Formula & System & Method & Remark & Result \\
\hline
silanol-terminated SiO2(101) in the α-cristobalite structure, α_OH = 4.9 OH/nm² (single silanols only) & reaction O-Zr(C5H5)(NMe2)2* + H2O → O-Zr(C5H5)(NMe2)(OH)* + HNMe2 (co-reactant's ligand exchange; following O-H* + ZrCp(NMe2)3 → O-Zr(C5H5)(NMe2)2* + HNMe2; the grafted Zr is bonded to one O of the surface), surface cell area 1.63 nm² & r²SCAN+rVV10 & this method missed its lab check on barriers; a barrierless path may exist & activation energy from the adsorbed state 0.22 eV; energy of the transition state above the separated reactants -0.50 eV; E_a,rev (from adsorbed products) 0.52 eV; max(E_j − E_i) over all states i and later states j of the reaction path, including the desorbed state 0.41 eV \\
Si(100)-(2×1) with a monolayer of hydrogen (one H on every dimerized Si) & reaction Si-H* + Si2H6 → Si-SiH3* + SiH4 (ligand exchange on a hydrogen-ended surface), 1.18 nm² surface cell & HSE06-D3(BJ)//r²SCAN+rVV10 with a ωB97M-V cluster correction & not checked against measurements & activation energy from the adsorbed state 2.60 eV; ΔE_TS (vs. separated reactants) 2.09 eV; activation barrier for the reverse reaction, starting from the adsorbed products 2.67 eV; overall barrier E_b (biggest climb from any state to a downstream state, up to and including desorption) 2.60 eV \\